compound  case  functional  remark  result
gas-phase reaction GeCl2(PH3) → GeCl2 + PH3  -  a collision-limit estimate on CCSD(T)//PBE0-D3(BJ)  not checked against measurements; at the collision or kT/h limit  log10 of an upper bound on the high-pressure rate constant in s⁻¹ (200 °C) 13.0; log10 of an upper bound on the high-pressure rate constant in s⁻¹ (300 °C) 13.1; log10 of an upper bound on the high-pressure rate constant in s⁻¹ (400 °C) 13.1
gas-phase reaction W(CO)5(CNMe) → W(CO)5 + CNMe  CNMe: methyl isocyanide  a collision-limit estimate on r²SCAN-D4//PBE0-D3(BJ)  not checked against measurements  log10 of an upper bound on the high-pressure rate constant in s⁻¹ (200 °C) -5.5; log10 of an upper bound on the high-pressure rate constant in s⁻¹ (300 °C) -1.3; log10 of an upper bound on the high-pressure rate constant in s⁻¹ (400 °C) 1.6
gas-phase reaction VPhCl3 → VCl3 + Ph  -  a collision-limit estimate on ωB97M-V//PBE0-D3(BJ)  not checked against measurements; unsure, as CCSD(T) disagrees  log10 of an upper bound on the high-pressure rate constant in s⁻¹ (200 °C) -3.3; log10 of an upper bound on the high-pressure rate constant in s⁻¹ (300 °C) 0.6; log10 of an upper bound on the high-pressure rate constant in s⁻¹ (400 °C) 3.3
gas-phase reaction GaMe2(SiH3) → GaMe2 + SiH3  -  a collision-limit estimate on ωB97M-V//PBE0-D3(BJ)  not checked against measurements  log10 of an upper bound on the high-pressure rate constant in s⁻¹ (200 °C) -14.4; log10 of an upper bound on the high-pressure rate constant in s⁻¹ (300 °C) -8.8; log10 of an upper bound on the high-pressure rate constant in s⁻¹ (400 °C) -4.9
gas-phase reaction [Mg(iPr)2]2 → 2 Mg(iPr)2  -  a collision-limit estimate on r²SCAN-D4//PBE0-D3(BJ)  not checked against measurements  log10 of an upper bound on the high-pressure rate constant in s⁻¹ (200 °C) 6.0; log10 of an upper bound on the high-pressure rate constant in s⁻¹ (300 °C) 8.4; log10 of an upper bound on the high-pressure rate constant in s⁻¹ (400 °C) 10.1
the gas-phase reaction Hf(hmds)(OMe)3 → Hf(OMe)3 + hmds  hmds: bis(trimethylsilyl)amido  a collision-limit estimate on PBE0-D3(BJ)  not checked against measurements  log10 of an upper bound on the high-pressure rate constant in s⁻¹ (200 °C) -27.6; log10 of an upper bound on the high-pressure rate constant in s⁻¹ (300 °C) -18.8; log10 of an upper bound on the high-pressure rate constant in s⁻¹ (400 °C) -12.7
gas-phase reaction [InMeCl2]2 → 2 InMeCl2  -  a collision-limit estimate on PBE0-D3(BJ)  not checked against measurements  log10 of an upper bound on the high-pressure rate constant in s⁻¹ (200 °C) 4.2; log10 of an upper bound on the high-pressure rate constant in s⁻¹ (300 °C) 6.7; log10 of an upper bound on the high-pressure rate constant in s⁻¹ (400 °C) 8.4
the gas-phase reaction BMe2(NMe2) → BMe2 + NMe2  -  a collision-limit estimate on PBE0-D3(BJ)  not checked against measurements  log10 of an upper bound on the high-pressure rate constant in s⁻¹ (200 °C) -34.6; log10 of an upper bound on the high-pressure rate constant in s⁻¹ (300 °C) -25.0; log10 of an upper bound on the high-pressure rate constant in s⁻¹ (400 °C) -18.3
the gas-phase reaction SnCl4(thf) → SnCl4 + THF  thf: tetrahydrofuran  a collision-limit estimate on ωB97M(2)//PBE0-D3(BJ)  not checked against measurements  log10 of an upper bound on the high-pressure rate constant in s⁻¹ (200 °C) 12.2
gas-phase reaction TaF4(OiPr) → TaF4 + OiPr  -  a collision-limit estimate on ωB97M-V//PBE0-D3(BJ)  not checked against measurements  log10 of an upper bound on the high-pressure rate constant in s⁻¹ (200 °C) -30.6; log10 of an upper bound on the high-pressure rate constant in s⁻¹ (300 °C) -21.9; log10 of an upper bound on the high-pressure rate constant in s⁻¹ (400 °C) -15.8
gas-phase reaction TiCl4(PMe3) → TiCl4 + PMe3  -  a collision-limit estimate on r²SCAN-D4//PBE0-D3(BJ)  not checked against measurements  log10 of an upper bound on the high-pressure rate constant in s⁻¹ (200 °C) 9.6; log10 of an upper bound on the high-pressure rate constant in s⁻¹ (300 °C) 11.1; log10 of an upper bound on the high-pressure rate constant in s⁻¹ (400 °C) 12.2
gas-phase reaction [GaCl2(NEt2)]2 → 2 GaCl2(NEt2)  -  a collision-limit estimate on r²SCAN-D4//PBE0-D3(BJ)  not checked against measurements  log10 of an upper bound on the high-pressure rate constant in s⁻¹ (200 °C) -4.4; log10 of an upper bound on the high-pressure rate constant in s⁻¹ (300 °C) 0.0; log10 of an upper bound on the high-pressure rate constant in s⁻¹ (400 °C) 3.0
the gas-phase reaction SnH3(NEtMe) → SnH2(NEtMe) + H  -  a collision-limit estimate on r²SCAN-D4//PBE0-D3(BJ)  not checked against measurements  log10 of an upper bound on the high-pressure rate constant in s⁻¹ (200 °C) -13.8; log10 of an upper bound on the high-pressure rate constant in s⁻¹ (300 °C) -8.4; log10 of an upper bound on the high-pressure rate constant in s⁻¹ (400 °C) -4.7
gas-phase reaction WCl3(OH)3 → WCl3(OH)2 + OH  -  a collision-limit estimate on CCSD(T)//PBE0-D3(BJ)  not checked against measurements  log10 of an upper bound on the high-pressure rate constant in s⁻¹ (200 °C) -13.9; log10 of an upper bound on the high-pressure rate constant in s⁻¹ (300 °C) -8.2; log10 of an upper bound on the high-pressure rate constant in s⁻¹ (400 °C) -4.3
gas-phase reaction Cu(nacnac)(PMe3) → Cu(nacnac) + PMe3  nacnac: N,N'-dimethyl-2,4-pentanediiminato  a collision-limit estimate on CCSD(T)//PBE0-D3(BJ)  not checked against measurements  log10 of an upper bound on the high-pressure rate constant in s⁻¹ (200 °C) 3.2; log10 of an upper bound on the high-pressure rate constant in s⁻¹ (300 °C) 5.9; log10 of an upper bound on the high-pressure rate constant in s⁻¹ (400 °C) 7.7
the gas-phase reaction ReCl4 → ReCl3 + Cl  -  a collision-limit estimate on ωB97M-V//PBE0-D3(BJ)  not checked against measurements; a ground state's spin is unsure  log10 of an upper bound on the high-pressure rate constant in s⁻¹ (200 °C) -16.6; log10 of an upper bound on the high-pressure rate constant in s⁻¹ (300 °C) -10.7; log10 of an upper bound on the high-pressure rate constant in s⁻¹ (400 °C) -6.6
the gas-phase reaction AlHF2 → AlF2 + H  -  a collision-limit estimate on CCSD(T)//PBE0-D3(BJ)  not checked against measurements  log10 of an upper bound on the high-pressure rate constant in s⁻¹ (200 °C) -23.2; log10 of an upper bound on the high-pressure rate constant in s⁻¹ (300 °C) -16.2; log10 of an upper bound on the high-pressure rate constant in s⁻¹ (400 °C) -11.3
gas-phase reaction [Zn(SiMe3)2]2 → 2 Zn(SiMe3)2  -  a collision-limit estimate on ωB97M(2)//PBE0-D3(BJ)  not checked against measurements; the dimer is a loose pair; at the collision or kT/h limit  log10 of an upper bound on the high-pressure rate constant in s⁻¹ (200 °C) 13.0
gas-phase reaction Sn(OH) → Sn + OH  -  a collision-limit estimate on PBE0-D3(BJ)  not checked against measurements; spin-orbit coupling is treated only roughly  log10 of an upper bound on the high-pressure rate constant in s⁻¹ (200 °C) -22.5; log10 of an upper bound on the high-pressure rate constant in s⁻¹ (300 °C) -16.0; log10 of an upper bound on the high-pressure rate constant in s⁻¹ (400 °C) -11.4
gas-phase reaction BCl2(Me-amd) → BCl(Me-amd) + Cl  Me-amd: N,N'-dimethylacetamidinato  a collision-limit estimate on PBE0-D3(BJ)  not checked against measurements  log10 of an upper bound on the high-pressure rate constant in s⁻¹ (200 °C) -29.8; log10 of an upper bound on the high-pressure rate constant in s⁻¹ (300 °C) -21.5; log10 of an upper bound on the high-pressure rate constant in s⁻¹ (400 °C) -15.7
gas-phase reaction Si2Cl6 → SiCl3 + SiCl3  -  a collision-limit estimate on CCSD(T)//PBE0-D3(BJ)  not checked against measurements  log10 of an upper bound on the high-pressure rate constant in s⁻¹ (200 °C) -16.0; log10 of an upper bound on the high-pressure rate constant in s⁻¹ (300 °C) -9.7; log10 of an upper bound on the high-pressure rate constant in s⁻¹ (400 °C) -5.3
gas-phase reaction Zr(NMe2)(OH)3 → Zr(OH)3 + NMe2  -  a collision-limit estimate on PBE0-D3(BJ)  not checked against measurements  log10 of an upper bound on the high-pressure rate constant in s⁻¹ (200 °C) -18.9; log10 of an upper bound on the high-pressure rate constant in s⁻¹ (300 °C) -12.4; log10 of an upper bound on the high-pressure rate constant in s⁻¹ (400 °C) -7.8
gas-phase reaction Y(OtBu)3 → Y(OtBu)2 + OtBu  -  a collision-limit estimate on ωB97M-V//PBE0-D3(BJ)  not checked against measurements  log10 of an upper bound on the high-pressure rate constant in s⁻¹ (200 °C) -33.3; log10 of an upper bound on the high-pressure rate constant in s⁻¹ (300 °C) -24.2; log10 of an upper bound on the high-pressure rate constant in s⁻¹ (400 °C) -17.7
gas-phase reaction Hf(OH)3 → Hf(OH)2 + OH  -  a collision-limit estimate on CCSD(T)//PBE0-D3(BJ)  not checked against measurements  log10 of an upper bound on the high-pressure rate constant in s⁻¹ (200 °C) -40.3; log10 of an upper bound on the high-pressure rate constant in s⁻¹ (300 °C) -30.5; log10 of an upper bound on the high-pressure rate constant in s⁻¹ (400 °C) -23.5
gas-phase reaction Co(acnac)2 → Co(acnac) + acnac  acnac: 4-methylamino-3-penten-2-onato  a collision-limit estimate on ωB97M(2)//PBE0-D3(BJ)  not checked against measurements; a ground state's spin is unsure  log10 of an upper bound on the high-pressure rate constant in s⁻¹ (200 °C) -24.9; log10 of an upper bound on the high-pressure rate constant in s⁻¹ (300 °C) -16.9; log10 of an upper bound on the high-pressure rate constant in s⁻¹ (400 °C) -11.3
gas-phase reaction Ga(dmap) → Ga + dmap  dmap: 1-dimethylamino-2-propoxo  a collision-limit estimate on PBE0-D3(BJ)  not checked against measurements  log10 of an upper bound on the high-pressure rate constant in s⁻¹ (200 °C) -27.9; log10 of an upper bound on the high-pressure rate constant in s⁻¹ (300 °C) -20.0; log10 of an upper bound on the high-pressure rate constant in s⁻¹ (400 °C) -14.5
the gas-phase reaction LaI3 → LaI2 + I  -  a collision-limit estimate on r²SCAN-D4//PBE0-D3(BJ)  not checked against measurements  log10 of an upper bound on the high-pressure rate constant in s⁻¹ (200 °C) -24.5; log10 of an upper bound on the high-pressure rate constant in s⁻¹ (300 °C) -17.3; log10 of an upper bound on the high-pressure rate constant in s⁻¹ (400 °C) -12.3
gas-phase reaction Zn(SiCl3)Cl → ZnCl + SiCl3  -  a collision-limit estimate on ωB97M(2)//PBE0-D3(BJ)  not checked against measurements  log10 of an upper bound on the high-pressure rate constant in s⁻¹ (200 °C) -14.7; log10 of an upper bound on the high-pressure rate constant in s⁻¹ (300 °C) -8.9; log10 of an upper bound on the high-pressure rate constant in s⁻¹ (400 °C) -4.8
gas-phase reaction SiMe3(NC4H8) → SiMe3 + NC4H8  NC4H8: pyrrolidino  a collision-limit estimate on ωB97M(2)//PBE0-D3(BJ)  not checked against measurements  log10 of an upper bound on the high-pressure rate constant in s⁻¹ (200 °C) -24.6; log10 of an upper bound on the high-pressure rate constant in s⁻¹ (300 °C) -16.8; log10 of an upper bound on the high-pressure rate constant in s⁻¹ (400 °C) -11.4
gas-phase reaction PH2F → PH2 + F  -  a collision-limit estimate on PBE0-D3(BJ)  not checked against measurements  log10 of an upper bound on the high-pressure rate constant in s⁻¹ (200 °C) -32.6; log10 of an upper bound on the high-pressure rate constant in s⁻¹ (300 °C) -24.0; log10 of an upper bound on the high-pressure rate constant in s⁻¹ (400 °C) -17.9
gas-phase reaction [Cu(OEt)]2 → 2 Cu(OEt)  -  a collision-limit estimate on ωB97M(2)//PBE0-D3(BJ)  not checked against measurements  log10 of an upper bound on the high-pressure rate constant in s⁻¹ (200 °C) -7.5; log10 of an upper bound on the high-pressure rate constant in s⁻¹ (300 °C) -2.8; log10 of an upper bound on the high-pressure rate constant in s⁻¹ (400 °C) 0.5
the gas-phase reaction MoCl3(OiPr)2 → MoCl2(OiPr)2 + Cl  -  a collision-limit estimate on CCSD(T)//PBE0-D3(BJ)  not checked against measurements  log10 of an upper bound on the high-pressure rate constant in s⁻¹ (200 °C) -12.5; log10 of an upper bound on the high-pressure rate constant in s⁻¹ (300 °C) -7.3; log10 of an upper bound on the high-pressure rate constant in s⁻¹ (400 °C) -3.7